| formula | symmetry | functional | result |
|---|---|---|---|
| intermetallic Sr2RhPt3Bi4 | P-4m2 | r2SCAN+rVV10 | zz component of the Sr electric-field-gradient tensor in its principal axis system 0.32 ×10²¹ V/m²; asymmetry parameter η of the Sr EFG tensor 0.10; absolute value of the nuclear quadrupole coupling constant of strontium 2.35 MHz; frequency of the uppermost Sr NQR line 0.392 MHz; zz component of the Rh electric-field-gradient tensor in its principal axis system 1.68 ×10²¹ V/m²; asymmetry parameter η of the Rh EFG tensor 0.00 |
| intermetallic Ba5Pt2Zn5 | C2/m | r2SCAN meta-GGA | occupation n_5p per Ba atom 6.0; mean energy of the filled barium 5p states measured from the Fermi level -14.11 eV; occupation n_5d per Pt atom 9.5; mean energy of the filled platinum 5d states measured from the Fermi level -3.02 eV; occupation n_3d per Zn atom 10; mean energy of the filled zinc 3d states measured from the Fermi level -7.42 eV |
| C12H24Cl4CuN6O8S2 | P-1 | r2SCAN+rVV10 | convex hull distance ΔE_hull 207 meV per atom; atomisation energy per atom 4.27 eV atom⁻¹; mass per unit volume 1.90 g/cm³ |
| CoRu2B2 (cobalt ruthenium boride) | P4/mbm | r2SCAN meta-GGA | average volume per atom 9.6 Å³/atom |
| Na4Ge2Te5 | P-1 | r2SCAN+rVV10 | C45 -1.2 GPa; C46 -0.6 GPa; C56 0.5 GPa |
| FrCu3S2 (francium copper sulfide) | P-3m1 | r2SCAN+SOC | r2SCAN band gap with spin-orbit coupling 1.72 eV |
| ordered Sn0.25Ge0.75Br2 | R-3m | HSE06 hybrid DFT | calculated min. direct gap 2.76 eV; calculated band gap with SOC 2.61 eV; calculated lowest direct bandgap including spin-orbit interaction 2.72 eV |
| La3Cu2AgIn3 | P-62m | r2SCAN meta-GGA | absolute value of the nuclear quadrupole coupling constant of indium 131 MHz; frequency of the uppermost In NQR line 21.7 MHz |
| NaO6Se2Y | Pna2_1 | r2SCAN meta-GGA | bulk modulus B0 40 GPa |
| intermetallic Ca3MgIn2 | P4/mmm | r2SCAN meta-GGA | DOS at the Fermi level 0.54 per eV per atom |
| Y2Ir4CuSi3 (yttrium iridium copper silicide) | P-4m2 | r2SCAN meta-GGA | ΔHf -0.99 eV atom⁻¹ |
| H2Na2Ni3O10P2 | C2/m | r2SCAN+U | absolute value of the nuclear quadrupole coupling constant of hydrogen 0.246 MHz; frequency of the uppermost H NQR line 0.186 MHz; zz component of the P electric-field-gradient tensor in its principal axis system -1.62 ×10²¹ V/m²; asymmetry parameter η of the P EFG tensor 0.03 |
| LiTlAgBr3 (lithium thallium silver bromide) | P2_1/m | r2SCAN+rVV10 | electron effective mass m* 0.73 m0 |
| Na3FeRh2O6 | C2/m | r2SCAN+U | convex hull distance ΔE_hull 0.0 meV per atom; mass per unit volume 5.53 g/cm³ |
| intermetallic NiCu2Al4 | I4/mmm | r2SCAN meta-GGA | ΔHf -0.30 eV atom⁻¹ |
| intermetallic Fe2Pt8In | C2/m | r2SCAN meta-GGA | net spin moment 0.79 μB/atom |
| Mo2NaO13P3 | P2_1/c | r2SCAN+U | electron effective mass m* 5.80 m0 |
| intermetallic Ti5Mn4In | P4/mmm | r2SCAN meta-GGA | zz component of the In electric-field-gradient tensor in its principal axis system -1.94 ×10²¹ V/m²; asymmetry parameter η of the In EFG tensor 0.00; absolute value of the nuclear quadrupole coupling constant of indium 36.2 MHz; frequency of the uppermost In NQR line 6.04 MHz |
| intermetallic CaLa2Sn | P4/mmm | r2SCAN meta-GGA | L* (CIELAB colour) 77; a* (CIELAB colour) 1; colour coordinate b* 4; C* (CIELAB color) 4 |
| NaTbSiS4 | P21/m | r2SCAN shifted to the HSE06 gap | long-wavelength index of refraction 2.21; high-frequency dielectric constant 4.86; refractive index n (λ = 589 nm) 2.29; static electronic birefringence 0.072; optical birefringence at 589 nm 0.086; Abbe number 20 |
| half-Heusler RuSbTa | - | r2SCAN meta-GGA | convex hull distance ΔE_hull 0.0 meV per atom; atomisation energy per atom 6.06 eV atom⁻¹; mass per unit volume 11.51 g/cm³; SOC-corrected formation energy -0.461 eV atom⁻¹ |
| Na3Co(AsO4)(BO3) | P21/m | r2SCAN+U | average QTAIM atomic volume of Na 8.4 Å^3; average QTAIM atomic volume of Co 7.7 Å^3; average QTAIM atomic volume of B 1.7 Å^3; average QTAIM atomic volume of As 7.8 Å^3; average QTAIM atomic volume of O 15.3 Å^3 |
| CaAgZnF6 (calcium silver zinc fluoride) | P4_2nm | r2SCAN meta-GGA | average QTAIM atomic volume of Ag 15.5 Å^3; average QTAIM atomic volume of Ca 11.8 Å^3; average QTAIM atomic volume of Zn 8.8 Å^3; average QTAIM atomic volume of F 14.8 Å^3 |
| Sr7CaMn2Fe6O24 | Amm2 | r2SCAN+U | occupation n_3d per Mn atom 4.8; mean energy of the filled manganese 3d states measured from the Fermi level -3.96 eV; occupation n_3d per Fe atom 5.6; mean energy of the filled iron 3d states measured from the Fermi level -5.96 eV; occupation n_2p per O atom 5.1; mean energy of the filled oxygen 2p states measured from the Fermi level -2.51 eV |